Calculated properties

Compound & Space group & System & Theory & Remark & Result \\
\hline
MgPtIn & I4mm & (100) surface, 12.1 Å film & r²SCAN & - & D(E) averaged from about 0.2 eV below to about 0.2 eV above E$_F$ 0.265 states/eV per atom \\
AgFO & C2/m & (010) surface, 7.2-Å-thick slab & HISS & doubtful: the cell's symmetry or starting geometry may have kept it from a lower structure & theoretical energy gap 1.29 eV \\
I$_6$Mn$_2$Pb & C2/m & two-dimensional structure, 2 ML & HSE12s & - & VBM depth below vacuum 6.66 eV \\
AlMo$_3$Nb$_3$Pt & R3 & mercury-for-aluminum substitution, substitution level 1/4 & r²SCAN & - & D(E) averaged from about 0.4 eV below to about 0.4 eV above E$_F$ 0.995 states/eV per atom \\